DFT results

| Crystal | Symmetry | System | Functional | Remark | Result |
|---|---|---|---|---|---|
| DyGa3InTi2 | Fmm2 | shear strain of +3.6% between the [001] and [010] directions | GGA-PBEsol | doubtful: the cells may be in different spin or electronic states, so their differences needn't come from the stated change | elastic strain energy 1.063 meV/atom |
| hexagonal Laves phase Co3GeMn2 | P63/mmc | (11-20) biaxial strain, ε = -0.5% | PET-OMat-S (machine-learned potential) | - | elastic strain energy 0.364 meV/atom; average in-plane normal stress (+ tensile, − compressive) -0.944 GPa |
| S5TeTiW2 | Cm | (001) biaxial strain, ε = +1% | GFN1-xTB (tight binding) | doubtful: it relaxed to a cell whose proportions differ from the given one's by over 8% | elastic strain energy 1.399 meV/atom; average in-plane normal stress (+ tensile, − compressive) 1.224 GPa |
| Cu2FeAlO4 | P-3m1 | +2% biaxial strain in the (10-10) plane | PET-OMat-S (machine-learned potential) | - | elastic strain energy 9.842 meV/atom; average in-plane normal stress (+ tensile, − compressive) 7.327 GPa |
| ScHfAu4 | C2/m | +1.5% shear strain between [001] and [010] | PET-OMat-S (machine-learned potential) | - | elastic strain energy 1.169 meV/atom; shear stress component 1.333 GPa |
| FeO6Pb2Ta | P4/mmm | (110) biaxial strain, ε = -3.6% | GGA-PBEsol | not the ground state; doubtful | elastic strain energy 22.83 meV/atom; average in-plane normal stress (+ tensile, − compressive) -8.361 GPa |
| CdCl6RbSb | P312 | (0001) biaxial strain, ε = +2.4% | GGA-PBEsol | - | elastic strain energy 3.205 meV/atom; average in-plane normal stress (+ tensile, − compressive) 0.707 GPa |
| Hg8SeTe7 | Pmm2 | (001) biaxial strain, ε = -1.2% | r²SCAN | - | elastic strain energy 1.130 meV/atom; average in-plane normal stress (+ tensile, − compressive) -0.446 GPa |
| parawollastonite-type CdO3Si | - | -2% uniaxial deformation along [010] | GGA-PBEsol | - | elastic strain energy 2.604 meV/atom; uniaxial stress (tension positive) -3.263 GPa |
| L12 Fe3Pt | Pm-3m | +1% biaxial strain in (111), no Poisson relaxation | MACE-MPA-0 (machine-learned potential) | - | elastic strain energy 3.124 meV/atom; average in-plane normal stress (+ tensile, − compressive) 3.752 GPa |
| Mn3Pt4Ni4 | Immm | -2.25% biaxial strain in the (001) plane, other dimensions held | SevenNet-l3i5 (machine-learned potential) | not the ground state; doubtful: it relaxed to a cell whose proportions differ from the given one's by over 8% | elastic strain energy 16.68 meV/atom; average in-plane normal stress (+ tensile, − compressive) -9.092 GPa |
| BiNbO4 | P-1 | (010) biaxial strain, ε = -0.5% | r²SCAN | - | elastic strain energy 0.558 meV/atom; average in-plane normal stress (+ tensile, − compressive) -0.956 GPa |
| HfS3SeTi | Cm | shear strain of +1.8% between the [001] and [010] directions | rev-vdW-DF2 | - | elastic strain energy 0.656 meV/atom; shear stress component 0.880 GPa |
| body-centered cubic Sr | - | (111) biaxial strain, ε = +0.75% | PET-OMAD-S (machine-learned potential) | - | elastic strain energy 0.602 meV/atom; average in-plane normal stress (+ tensile, − compressive) 0.253 GPa |
| Ge5Si5Sn4 | R3m | (0001) biaxial strain, ε = +1% | PET-OMat-S (machine-learned potential) | - | elastic strain energy 1.992 meV/atom; average in-plane normal stress (+ tensile, − compressive) 1.215 GPa |
| beta-BaCu2S2 | - | shear strain of +5.4% between the [001] and [100] directions | r²SCAN | - | elastic strain energy 4.981 meV/atom; shear stress component 1.518 GPa |